DFT results

At the DFT (r2SCAN) level, rhombohedral CoAu$_{6}$Zn$_{12}$ (space group R-3m) shows a shortest Co–Zn bond length of 2.47 Å and a shortest Au–Zn bond length of 2.61 Å.

At the DFT (r2SCAN) level, tetragonal LaIrPH (space group P4/nmm) shows an electronic DOS at the Fermi energy of 0.20 per eV per atom.

At the r2SCAN+U level, tetragonal LuWO$_{4}$ (space group I4$_{1}$/a) shows a largest on-site spin moment (sphere-integrated) of 0.39 μB.

At the DFT (r2SCAN) level, tetragonal Ta$_{5}$Ga$_{2}$Ge (space group I4/mcm) shows an average imaginary part of the interband relative permittivity (800–2500 nm) of 32.

According to DFT (r2SCAN), hexagonal LaZrZn$_{4}$ (space group P6/mmm) has a d(log moment)/d(log volume) of 1.22 and a modulus of hydrostatic compression of 80.5 GPa.

At the r2SCAN+rVV10 shifted to the HSE06 gap level, monoclinic Li$_{2}$Tl$_{2}$Se$_{3}$S (space group C2) shows a static refractive index n(0) of 2.62, an ε$_{inf}$ of 6.85, a n at 589 nm of 3.09, a long-wavelength refractive-index anisotropy of 0.028, a birefringence at 589 nm of 0.093 and a direct optical absorption onset E$_{onset}$ at 1 μm⁻¹ of 1.79 eV.

According to r2SCAN + SOC, trigonal Cs$_{3}$TlMn$_{2}$Cl$_{8}$ (space group P-3m1) has a MAE density of -0.057 MJ/m³ and a magnetocrystalline anisotropy (MCA) of -0.085 meV per magnetic atom.

At the DFT (r2SCAN) level, monoclinic Mg$_{8}$Zn$_{2}$Ga (space group C2/m) shows a Re(ε) at 633 nm of -29 and an imaginary permittivity ε″ at 633 nm of 27.

At the r2SCAN+rVV10 level, monoclinic Sn$_{6}$As$_{5}$ (space group C2/m) shows a mean Sn Bader volume of 25.7 Å^3 and a mean As Bader volume of 25.8 Å^3.

At the DFT (r2SCAN) level, double perovskite Ba$_{2}$GdRuO$_{6}$ shows a number of 4d electrons per ruthenium atom in filled states of 5.5, a Ru 4d-band center vs. VBM (occupied states) of -4.18 eV, a number of 2p electrons per oxygen atom in filled states of 5.0 and an O 2p-band center vs. VBM (occupied states) of -2.54 eV.

According to DFT (r2SCAN), orthorhombic Sr$_{3}$V$_{2}$H$_{2}$O$_{5}$ (space group Immm) has a ∂E$_{g}$/∂p of -16.4 meV/GPa, a calculated change in band gap per unit volumetric strain of 2.00 eV, a calculated dE_g^dir/d ln V of 1.41 eV, a d(log moment)/d(log volume) of 0.33 and a modulus of hydrostatic compression of 122 GPa.

According to DFT (r2SCAN), tetragonal Cr$_{2}$Mn$_{2}$Fe$_{2}$GeSi (space group P-4m2) has a Mn atomic magnetic moment μ(Mn) of 3.32 μB and a Fe atomic magnetic moment μ(Fe) of 2.61 μB.

According to r2SCAN+U, orthorhombic Mn$_{2}$ZrWO$_{8}$ (space group Cmmm) has a Bader partial charge averaged over Mn sites of 1.89 e, a Bader partial charge averaged over Zr sites of 2.69 e, a Bader partial charge averaged over W sites of 3.20 e and a Bader partial charge averaged over O sites of -1.21 e.

According to hybrid DFT (HSE06), tetragonal Ba$_{2}$CoRhO$_{6}$ (space group I4/mmm) has a largest absolute integrated magnetization in any Co atomic sphere of 2.97 μB, a largest absolute integrated magnetization in any Rh atomic sphere of 1.01 μB and a largest absolute integrated magnetization in any O atomic sphere of 0.28 μB.

According to r2SCAN+rVV10 shifted to the HSE06 gap, triclinic AgC$_{4}$NH$_{3}$I (space group P-1) has a direct optical absorption onset E$_{onset}$ at 1 μm⁻¹ of 2.89 eV, a calculated absorption onset energy minus bandgap of 0.31 eV, a direct optical absorption onset E$_{onset}$ at 10 μm⁻¹ of 3.47 eV, an α$_{dir}$(589 nm) of 0.00 per μm and an ideal solar cell efficiency for a 0.5 μm thick absorber with direct absorption only of 4.9 %.

According to DFT (r2SCAN), orthorhombic Y$_{6}$Ru$_{2}$Ga (space group Immm) has a formation energy per atom of -0.4 eV/atom.

According to r2SCAN+rVV10, trigonal Li$_{2}$SrCaSb$_{2}$ (space group P-3m1) has a formation energy relative to the convex hull of 12 meV/atom, a cohesive energy of the solid of 3.28 eV/atom, a density ρ of 4.11 g/cm^3 and a formation energy E$_{f}$ calculated with spin–orbit coupling (SOC) of -1.113 eV/atom.

At the r2SCAN+U level, monoclinic NaTiVCl$_{6}$ (space group C2/c) shows a Ti atomic magnetic moment μ(Ti) of 0.87 μB and a V atomic magnetic moment μ(V) of 2.48 μB.

At the DFT (r2SCAN) level, Ce4Ga2O4S5 (space group P1) shows a net magnetic moment μ of 0.1 μB per atom.

At the DFT (r2SCAN) level, orthorhombic Y$_{3}$Sc$_{5}$ (space group Pmm2) shows a magnetization of 0.27 T and a spin polarization at the Fermi level of -5 %.

According to DFT (r2SCAN), tetragonal Ca$_{3}$LaSn$_{12}$ (space group P4/mmm) has a V/N of 27 Å³ per atom.

At the r2SCAN+U level, CaFeCmO4 (space group Cmc21) shows a V/N of 13 Å³ per atom.

According to DFT (r2SCAN), Ba2Sr3Si4 (space group P21/c) has an electronic DOS at the Fermi energy of 0.49 per eV per atom.

According to DFT (r2SCAN), orthorhombic V$_{5}$Sb (space group Cmmm) has a stiffness coefficient c$_{44}$ of 89.4 GPa, a stiffness coefficient c$_{55}$ of 89.6 GPa and a stiffness coefficient c$_{66}$ of 56.2 GPa.

According to DFT (r2SCAN), tetragonal TaVNi$_{14}$ (space group P4/mmm) has a DOS(E$_{F}$) (with SOC) of 0.86 per eV per atom and a cohesive energy with SOC of 4.86 eV/atom.

According to r2SCAN+U+rVV10 shifted to the HSE06 gap, monoclinic Fe$_{2}$OsBr$_{8}$ (space group C2/m) has a static refractive index n(0) of 2.29, an ε$_{inf}$ of 5.27, a n at 589 nm of 2.63, a long-wavelength refractive-index anisotropy of 0.407, a birefringence at 589 nm of 0.553 and a direct optical absorption onset E$_{onset}$ at 1 μm⁻¹ of 1.49 eV.

At the r2SCAN+rVV10 level, monoclinic KAsP$_{2}$S$_{6}$ (space group P2$_{1}$) shows a m$_{e}$* (DOS) of 2.9 mₑ, a CB effective density of states at room temperature of 1.2e+20 cm⁻³, an E$_{CB2}$ − E$_{CB1}$ of 0.19 eV, an effective hole mass of 2.9 mₑ, an effective hole mass for density of states calculations of 4.6 mₑ and an effective valence band density of states (300 K) of 2.5e+20 cm⁻³.

At the r2SCAN+rVV10 level, orthorhombic BaAu$_{2}$SnSe$_{4}$ (space group I222) shows a stiffness coefficient c$_{44}$ of 6.9 GPa, a stiffness coefficient c$_{55}$ of 12.8 GPa and a stiffness coefficient c$_{66}$ of 18.0 GPa.

At the r2SCAN shifted to the HSE06 gap level, chalcopyrite ZnSiP2 (space group I-42d) shows a static refractive index n(0) of 3.01, an ε$_{inf}$ of 9.05, a n at 589 nm of 3.29, a long-wavelength refractive-index anisotropy of 0.011, a birefringence at 589 nm of 0.026 and a direct optical absorption onset E$_{onset}$ at 1 μm⁻¹ of 2.91 eV. In experiments on it, the refractive index is 3.06 (at 900 nm, in the basal plane, 300 K), the electronic permittivity is 9.68 (along c, 300 K, infrared reflectivity) and the size of the birefringence is 0.007 (at 2066 nm, 300 K).

According to DFT (r2SCAN), orthorhombic YRhSi (space group Pnma) has an yttrium 4d density of states at the Fermi energy per eV per yttrium atom of 0.46, a rhodium 4d density of states at the Fermi energy per eV per rhodium atom of 0.37 and a silicon 3p density of states at the Fermi energy per eV per silicon atom of 0.31.

At the DFT (r2SCAN) level, monoclinic FePt$_{2}$Cu$_{2}$ (space group C2/m) shows a calculated band gap in the presence of spin-orbit coupling of 0.00 eV.

At the r2SCAN+rVV10 shifted to the HSE06 gap level, Ca6Bi2AsP (space group P21/c) shows a principal refractive index at 589 nm (axis nearly normal to the ab plane) of 4.01, an index of refraction at 7° to the a-axis for a wavelength of 589 nm of 4.09 and a n$_{b}$(589 nm) of 4.22.